Computed values

| Formula | Space group | Case | Functional | Remark | Result |
|---|---|---|---|---|---|
| a-SiO2 surface at a coverage of 4.1 OH/nm² | - | band of the Si-O stretch of OH bonded to Si (mixed with the antisymmetric Si-O stretch of OH bonded to Si; bend of OH bonded to Si; the higher in wavenumber of 2 such; one mode per cell), computational cell 1.5 nm² in area | r2SCAN+rVV10 | one small patch, and a learned potential made the glass | mean length of the stretching bonds 1.594 Å; Cartesian force constant between the bond's two atoms (along the bond) 32.4 eV/Å²; share of the named motion in the band 35 % |
| Ge(OH)3-GeH3 as a germanium cluster model, Ge-Ge bond oxidized by H2O2(aq) with HCl(aq) | - | 3 further explicit waters, etchant at 1 mol/L, its parts already together, a second alternative to the lowest path found, multistep oxidation | LC-ωPBE-D3(BJ)/SMD//B3LYP-D4 | this method missed its lab check; rough, as a constrained structure stands in for a saddle; ωB97M-V's barriers for Ge and SiGe are far above those from measured etch rates | Gibbs energy barrier at 25 °C (largest rise from the reactants or any minimum reached first) 177.5 kJ/mol |
| gas-phase reaction Hf(CH3)2Cp2 + Si(OH)3(Si(OH)3) → Hf(Si(OH)3)(CH3)2Cp + Si(OH)3(cyclo[CHCHCHCHCH]) | - | second reactant: a molecular model of an oxygen vacancy, which is an Si-Si bond; surface modeled: silica | PBE0-D3(BJ)//ωB97X-D3(BJ) | not checked against measurements; the saddle lies below the separated products; another of the model's groups binds in the highest saddle, which may lie too low; part of the path wasn't followed, so the barrier may be higher; a far lower saddle may exist | activation enthalpy at 298 K (from separated reactants, singlet path) 119.9 kJ/mol |
| the reaction CH3CH(CH3)OH* → CH3CH(CH2)OH* + H* on Ru(0001) precovered with 1.9 (MeCp) per nm² | - | 1.59 nm² cell | rev-vdW-DF2 | this method missed its lab check on clean surfaces' barriers; the clean surface's cell may differ in width | energy of the transition state less that on the clean surface, both relative to the gas 0.28 eV |
| P42/mnm phase of SnO2 containing 1.1×10²¹ manganese atoms per cm³ in place of 4.17% of its tin atoms | - | periodically repeated neutral dopants, lattice constants fixed at the undoped r2SCAN values, no SOC | r²SCAN | not checked against measurements | calculated change in the band gap on doping (between the host-like band edges) 0.035 eV |
| reaction MoO2(acac)2* + O* → MoO2(CH3C(O)CHC(CH2)O)(acac)* + OH* on Mo(111) | - | acac: acetylacetonate | RPBE//rev-vdW-DF2 | this method puts whole depositions too far uphill | reaction energy (each species adsorbed separately) -0.13 eV |
| ZrO2 | P42/nmc | Be on Zr's site | DD-RSH-CAM | - | distance from the Be atom to its nearest neighbour, O (charge +2) 1.60 Å; displacement of the Be atom from the lattice site (charge +2) 0.69 Å |
| hexagonal GaN | - | Li_Ga-Sc_Ga associate, charge -1, spin 1/2, about C1 symmetry, nucleus: Ga with 4 N at 1.92 to 1.95 Å, 1.95 Å from the atom with the most spin | DD-PBE0 on HSE06 geometries | - | quadrupole coupling eQVzz/h of ⁶⁹Ga 13.5 MHz; net spin on the atom (in its Voronoi cell) -0.003 electrons |